Computed values

α-cristobalite SiO2(101) with 4.9 single silanols per nm², band of the umbrella of CH3 bonded to N (mixed with the antisymmetric deformation of CH3 bonded to N; 6 modes per cell) at the reacting site after the step B-O-H* + Hf(NMe2)4 → B-O-Hf(NMe2)3* + HNMe2 (earlier: BCl3 binds at O-H and loses Cl as HCl, then H2O replaces the grafted group's Cl with OH, releasing HCl (twice)), 1.6 nm² cell; rev-vdW-DF2 (remark: such values missed their lab check in r2SCAN+rVV10; the product may have lower forms); harmonic wavenumber (intensity-weighted mean): 1400 cm-1
hydroxylated m-HfO<sub>2</sub>(001) with 7.6 bridging OH/nm², band of the Mo-O stretch of O bonded to Mo (one mode per cell) at the reacting site after the step O-H* + MoO2Cl2 → O-MoO2Cl* + HCl, A<sub>cell</sub> = 1.1 nm²; r²SCAN+rVV10 (remark: such values missed their lab check in r2SCAN+rVV10; the product may have lower forms); harmonic wavenumber: 994 cm-1; harmonic wavenumber with D in place of H: 994 cm-1